First-principles data

Task: estimate the r²SCAN result for an In atom (bonded to 6 O at 2.09 to 2.40 Å) in amorphous ternary oxide containing indium and zinc in a mole ratio of 2 to 1 (sample 5, generated by quenching, no defect introduced) (remark: such values missed their lab check, which had only other elements; a learned potential made the glass).
Answer: quadrupole coupling C_Q of ¹¹⁵In 166 MHz and field-gradient asymmetry η 0.16

Q: What does HSE06 on r²SCAN geometries give for an In atom (bonded to 5 O; 3.14 Å from the defect) at an O vacancy (charge +2; the missing O was bonded to 1 In and 2 Ga; nearest metals Ga at 2.2 Å, In at 2.2 Å, Ga at 2.8 Å, Zn at 3.0 Å and In at 3.1 Å) in amorphous multicomponent oxide with In, Ga and Zn cations in a mole ratio of 2:3:1 (remark: such values missed their lab check, which had only other elements; a learned potential made the glass; the sign means little, as η is near 1)?
A: The quadrupole coupling C_Q of ¹¹⁵In is -165 MHz.

Q: What does HSE06 on r²SCAN geometries give for an In atom (bonded to 6 O; 2.57 Å from the defect) at interstitial H (charge +1; as a hydroxyl; nearest metals In at 2.3 Å, In at 2.6 Å, In at 2.7 Å, In at 2.7 Å and Ga at 3.0 Å) in amorphous In-Ga oxide (In:Ga = 2:1) (remark: such values missed their lab check, which had only other elements; a learned potential made the glass)?
A: The quadrupole coupling C_Q of ¹¹⁵In is 235 MHz.

Task: estimate the LAK on r²SCAN geometries result for an In atom (neighbours O at 2.10, 2.15, 2.20 and 2.20 Å; H at 1.82 Å; nearest metal Zn at 3.28 Å; 1.82 Å from the defect) at an O vacancy holding two H (charge 0; as two H on metals; the missing O was bonded to 3 In; nearest metals In at 1.8 Å, In at 2.3 Å, In at 2.4 Å, In at 3.1 Å and In at 3.3 Å) in amorphous In-Zn oxide (In:Zn = 5:1) (remark: such values missed their lab check, which had only other elements; a learned potential made the glass).
Answer: quadrupole coupling C_Q of ¹¹⁵In 256 MHz and field-gradient asymmetry η 0.57

Q: What does r²SCAN give for an In atom (bonded to 6 O at 2.08 to 2.52 Å) in amorphous ternary oxide containing indium and gallium in a mole ratio of 3 to 1 (sample 7, generated by quenching, no defect introduced) (remark: such values missed their lab check, which had only other elements; a learned potential made the glass)?
A: The quadrupole coupling C_Q of ¹¹⁵In is -144 MHz and the field-gradient asymmetry η is 0.23.

Task: estimate the r²SCAN result for an In atom (bonded to 6 O; 2.64 Å from the defect) at interstitial H (charge +1; as a hydroxyl; nearest metals In at 2.4 Å, In at 2.6 Å, In at 2.7 Å, In at 2.8 Å and In at 3.1 Å) in amorphous multicomponent oxide with In, Ga and Zn cations in a mole ratio of 10:1:1 (remark: such values missed their lab check, which had only other elements; a learned potential made the glass).
Answer: quadrupole coupling C_Q of ¹¹⁵In 183 MHz and field-gradient asymmetry η 0.74